Task: estimate the hybrid DFT (HSE06) result for hexagonal CoGa3Zr2(10-10) surface [P6_3/mmc] (film thickness 4.5 Å).
Answer: calculated band gap E_g 0.00 eV

Task: estimate the HSE03+SOC result for a sheet of TaNbAgS4 [P3m1] (1 layer).
Answer: calculated band gap E_g 0.00 eV